Calculated properties

Q: What does MS0 give for Ba4PtAg2 in P-1?
A: The electronic density of states near the Fermi level (within about 0.4 eV) is 0.604 states/eV per atom.

Q: What does PBEsol give for a neutral Ga vacancy in Co3Ga3Ge in R-3m (28-atom cell)?
A: The electronic density of states near the Fermi level (within about 0.4 eV) is 0.600 states/eV per atom, the degree of spin polarisation around EF is -0.40 %, the net spin magnetic moment per cell is 3.674 μ_B and the largest local spin magnetic moment μ_spin is 0.345 μ_B.